According to DFT (PBE), zincblende Si0.5Ge0.5(110) (slab thickness 9.9 Å, H-passivated) has a VBM depth below vacuum of 4.55 eV.
According to HSE06+D3(BJ), the (11-20) surface of In3NP2 (P3m1) (5.9 Å film) has a VBM depth below vacuum of 5.59 eV.
At the PBE+D3(BJ) level, the (11-20) surface of RbLaCl4 (R-3m) (10.2 Å film) shows a VBM depth below vacuum of 6.58 eV.
At the DFT (r2SCAN) level, LiC(100) (Immm) (7.3 Å thin film) shows a VBM depth below vacuum of 6.23 eV.
At the DFT (PBE) level, clinopyroxene MgGeO3(001) (C2/c) (10.2 Å thin film) shows a VBM depth below vacuum of 6.28 eV.
According to r2SCAN+rVV10, SnPb2Se3(100) (I4/mmm) (8.6 Å thin film) has a VBM depth below vacuum of 4.74 eV.
At the DFT (r2SCAN) level, the (110) surface of rutile GeO2 (P42/mnm) (12.5 Å film) shows a VBM depth below vacuum of 8.29 eV.
According to HSE06@PBE, a sheet of GaTeCl (Pnnm) (3 layers) has a VBM depth below vacuum of 6.97 eV.
According to HSE06@PBE, a sheet of LuYCl6 (C2) (4L) has a VBM depth below vacuum of 9.15 eV.
At the hybrid DFT (HSE06) level, B1 PbSe(110) (8.8 Å thin film) shows a VBM depth below vacuum of 5.15 eV.
At the HSE06@PBE level, ordered MgSn0.5Si0.5N2(100) (I-4) (11.8 Å thin film) shows a VBM depth below vacuum of 5.85 eV.
At the PBE+D3(BJ) level, the (110) surface of chalcopyrite CuGaSe2 (I-42d) (7.8 Å film) shows a VBM depth below vacuum of 5.06 eV.
According to revPBE+D3(BJ), ordered InAs0.5Sb0.5(11-20) (P3m1) (6.8 Å thin film) has a VBM depth below vacuum of 4.93 eV.
At the HSE06@PBE level, GaAl2Li3O6(10-10) (P31m) (13.9 Å thin film) shows a VBM depth below vacuum of 7.19 eV.
According to r2SCAN+rVV10, AlGaInAs3(11-20) (P3m1) (4.1 Å thin film) has a VBM depth below vacuum of 5.56 eV.
According to HSE06@PBE, the (110) surface of LiGaSe2 (I-42d) (10.4 Å film) has a VBM depth below vacuum of 6.64 eV.